Simulation summary

Within HSE06-D3(BJ)//r²SCAN+rVV10 with a ωB97M-V cluster correction, the etch step (*O)2SiF2 + CF2(g) → (*O)SiF2-CF2-*O (CF2 inserting into the Si-O back bond; once the site has reacted with 1 HF) on amorphous SiO2 with 4.1 F per nm² (at a site with one Si that starts bonded to F at 1.56, F at 1.57, O at 1.60 and O at 1.60 Å, whose 1.60 Å bond breaks, 1.45 nm² cell) (remark: not checked against measurements; one patch of a glass that a learned potential made; one site of one small amorphous model; the surface is metastable, as it has a lower form) is found to have a reactant adsorption energy (negative if bound) of -0.23 eV and a product energy relative to the separated reactants of -0.61 eV.